gaseous Hf(NEt2) (name: (diethylamido)hafnium) was studied in G0W0@ωB97X-D3(BJ)//ωB97X-D3(BJ) (remark: not checked against measurements), where its binding energy of occupied level 1, counted from the highest, with levels of like energy grouped equals 5.7 eV, its binding energy of occupied level 2, counted from the highest, with levels of like energy grouped equals 6.2 eV, its binding energy of occupied level 3, counted from the highest, with levels of like energy grouped equals 6.8 eV, its binding energy of occupied level 4, counted from the highest, with levels of like energy grouped equals 8.7 eV, its binding energy of occupied level 5, counted from the highest, with levels of like energy grouped equals 11.0 eV and its binding energy of occupied level 6, counted from the highest, with levels of like energy grouped equals 12.5 eV. Within r2SCAN meta-GGA, a defect pair of a manganese atom occupying a gallium lattice site and a sulfur atom occupying a nitrogen lattice site (MnGa–SN) in hexagonal gallium(III) nitride (charge 0, Cs symmetry) is found to have an interatomic distance d_S–Ga from the defect S, averaged over 3 adjacent Ga atoms of 2.233 angstrom and a net spin magnetic moment of 5 μB. Within r2SCAN on HSE06 geometries, a defect pair of a lithium atom occupying a magnesium lattice site and a magnesium monovacancy (LiMg–VMg) in magnesia (MgO) (space group Fm-3m, #225) (charge -1, spin 1, about C2v symmetry, nucleus: O with 5 Mg at 1.99 to 2.06 Å, 3.04 Å from the atom with the most spin, mean of 2 alike) (remark: in a test radical the isotropic part was over 25% off the all-electron value) is found to have a ¹⁷O A_iso of -1.87 MHz and an anisotropic ¹⁷O hyperfine coupling constant b (A∥ = a + 2b) of -2.68 MHz. Within ωB97M-V//ωB97X-D3(BJ), gaseous AsMe2(NiPr2) (name: (diisopropylamino)dimethylarsine) (remark: not checked against measurements; the ion is at best metastable) is found to have a first adiabatic ionization energy of 7.13 eV. Fe/Hf(0001) (single adatom, B step, triangular microfacet) was studied in transition-state theory on r2SCAN+rVV10 with PBEsol's prefactor (remark: this method missed its lab check on barriers; the adatom is metastable, as it's lower once it enters or rearranges the surface; functionals disagree on its spin; the slab's magnetism may be an artefact), where its downhill hop rate across the step edge, per path, 25 °C equals 2.4e-07 s⁻¹, its downhill hop rate across the step edge, per path, 100 °C equals 0.0017 s⁻¹, its downhill hop rate across the step edge, per path, 250 °C equals 43 s⁻¹ and its downhill hop rate across the step edge, per path, 400 °C equals 12000 s⁻¹. The 10 O atoms (those within 4 Å of the defect) at interstitial H (charge -1; as H on metal; nearest metals In at 1.8 Å, In at 2.0 Å, In at 2.9 Å, In at 3.1 Å and In at 3.1 Å) in In2O3 in the amorphous state was studied in r2SCAN meta-GGA (remark: not checked against measurements; a learned potential made the glass; usually not the lowest form at this charge; includes a lasting rearrangement of the glass; without the cell's charged background, about 0.2 eV higher per unit of positive charge), where its average initial-state O 1s BE shift vs. the same atoms in the defect-free cell equals -0.01 eV. Within r2SCAN ΔSCF on r2SCAN+rVV10 geometries, a C atom (in a molecule with no bond to the surface; bonded to O and 3 C; one of 4 alike) of intact adsorbed Hf(OtBu)4 on hydroxylated α-Al2O3(0001) surface with 15.3 bridging OH groups per nm² (coverage 0.73 per nm²) (remark: its lab check passed, but had no case like this) is found to have a binding energy Eb of the carbon 1s level with respect to the vacuum level of the surface without adsorbates (calibrated to one measured line) of 291.12 eV. Within r2SCAN on r2SCAN+rVV10 geometries, a Cl atom (bonded to Sn; one of 2 alike) of intact adsorbed SnCl4 on CoSi2(111) (bare, Si-Co-Si termination) (coverage 0.91 per nm²) (remark: partly dissociated, with a bond stretched by over 18%; at best metastable, as a reacted form is lower) is found to have a net Bader charge of the chlorine atom in the ground state of -0.55 e, a final-state Bader charge of Cl, including the core-hole charge of 0.04 e, a Bader electron gain ΔN of the adsorbate in response to core ionization (overestimates the transferred charge) of 0.62 and a spread of the Cl 2p3/2 initial-state shifts across like atoms (highest minus lowest) of 0.08 eV. A Hf atom (bonded to 7 O at 2.03 to 2.30 Å; bonded to the added O; 3.2 Å into the amorphous HfO2 from the interface) at interstitial O (charge -2; 2.7 Å into the amorphous HfO2 from the interface) in a stack of a-HfO2 on a-In3GaZn2O8 was studied in PBEsol ΔSCF on HSE06 geometries (remark: atoms' shifts narrowly missed their lab check; one small model of the interface; includes a wider rearrangement of the stack; atoms move off their sites; the frozen core made Hf's shifts 21% too large in test molecules), where its Hf 4f core-level shift relative to the same atom in the defect-free structure equals -0.60 eV, its Hf 4f chemical shift due to initial-state effects, relative to the same atom in the defect-free system equals -0.66 eV and its screening part of the defect-induced Hf 4f core-level shift (same atom, with vs. without the defect) equals 0.06 eV. The band of the antisymmetric N-H stretch of hydrogen-bonded NH2 bonded to Al and Hf (one mode per cell) at the reacting site after the step N-H* + N-Hf(NH2)3* → (N)2Hf(NH2)2* + NH3 (earlier: HfCl4 binds at N-H and loses Cl as HCl, then NH3 replaces the grafted group's Cl with NH2, releasing HCl (three times)) on (10-10) surface of AlN with one NH2 group bonded to each outermost aluminum and one hydrogen atom to each outermost nitrogen (0.9 nm² cell) was studied in DFT (PBEsol) (remark: not checked against measurements; the product may have lower forms; rough, from few k-points), where its in-plane infrared intensity Ix + Iy per cell equals 440 km/mol. Within r2SCAN ΔSCF on r2SCAN+rVV10 geometries, a C atom (in C12H33HfN4; bonded to 3 H and N; C-N 1.45 Å; one of 3 alike) of reacted Hf(NEtMe)4 (turned into C12H33HfN4 (with H from the slab, on O)) on β-Si3N4(0001) slab terminated by 6.0 OH and 6.0 NH per square nanometer of surface (coverage 0.67 per nm²) (remark: its lab check passed, but had no case like this; the surface is metastable, as it has a lower form; other products may be lower) is found to have a binding energy Eb of the carbon 1s level with respect to the vacuum level of the surface without adsorbates (calibrated to one measured line) of 290.90 eV. Within HSE06 on r2SCAN+rVV10 geometries, wurtzite GaN with Zn on 12.5% of the cation sites and Ge on 12.5% of the cation sites (stress-free, one quasi-random Ga36Zn6Ge6N48 cell) (remark: this method missed its lab check) is found to have a calculated band gap (counting any defect levels) of 2.25 eV. Within PBEsol on r2SCAN+rVV10 geometries, rutile-structured TiO2 with Ti-site co-substitution of 1 Sc and 1 Sb per 16-f.u. supercell (lowest arrangement found, stress-free, space group Fmm2, the ideal rutile cell's axes a ≤ b) (remark: not checked against measurements; its symmetry isn't settled) is found to have an average a-axis dynamical effective charge of scandium of 4.19 e, an average Born effective charge of Sc along the b axis of 4.19 e, a ⟨Z*cc⟩ of Sc of 5.09 e, an average a-axis dynamical effective charge of oxygen of -2.99 e, an average Born effective charge of O along the b axis of -2.99 e and a ⟨Z*cc⟩ of O of -3.58 e. Within collision-limit rate theory on PW6B95-D3(BJ)//ωB97X-D3(BJ), gas-phase ligand exchange between TiH3F and AlH3 to form TiH4 and AlH2F (remark: not checked against measurements; no saddle was found, and the real rate may be far lower; the pair may be trapped as a complex) is found to have a log10 of an upper limit on the rate constant (cm³ molecule⁻¹ s⁻¹) at 100 °C in the high-pressure limit of -17.4, a log10 of an upper limit on the rate constant (cm³ molecule⁻¹ s⁻¹) at 200 °C in the high-pressure limit of -15.6, a log10 of an upper limit on the rate constant (cm³ molecule⁻¹ s⁻¹) at 300 °C in the high-pressure limit of -14.5 and a log10 of an upper limit on the rate constant (cm³ molecule⁻¹ s⁻¹) at 400 °C in the high-pressure limit of -13.7. Within r2SCAN meta-GGA, CaO (space group Fm-3m) (in tension along [110], other stresses relaxed) (remark: past the first instability in r2SCAN) is found to have an elastic strain energy per atom under a tensile strain of 17.5% of 188.6 meV atom⁻¹, an elastic strain energy per atom under a tensile strain of 20% of 234.6 meV atom⁻¹, an elastic strain energy per atom under a tensile strain of 22.5% of 282.7 meV atom⁻¹, an elastic strain energy per atom under a tensile strain of 25% of 332.2 meV atom⁻¹, an elastic strain energy per atom under a tensile strain of 27.5% of 382.5 meV atom⁻¹ and an elastic strain energy per atom under a tensile strain of 30% of 433.1 meV atom⁻¹. A surface O atom (bonded to Si, and to B of the adsorbate; 0.5 Å below the adsorbate-free surface's top heavy atom; one of 2 alike) beside the adsorbed product of the step O-H* + O-B(OH)2* → (O)2B(OH)* + H2O (earlier: BCl3 binds at O-H and loses Cl as HCl, then H2O replaces the grafted group's Cl with OH, releasing HCl (twice)) on a-SiO2 (4.1 OH/nm²) (coverage 0.69 per nm²) was studied in HSE06 ΔSCF on r2SCAN+rVV10 geometries (remark: its lab check passed, but had no case like this; one small patch, and a learned potential made the glass; the surface is metastable, as it has a lower form; the product may have lower forms), where its binding energy Eb of the oxygen 1s level with respect to the vacuum level of the surface without adsorbates (calibrated to one measured line) equals 538.58 eV and its O 1s chemical shift referenced to the substrate's own O 1s line equals 0.41 eV.